crystal & space group & theory & magnetic moment per atom [μB/atom] \\
\hline
Hf3VP4 & P3m1 & HISS & 0.27 \\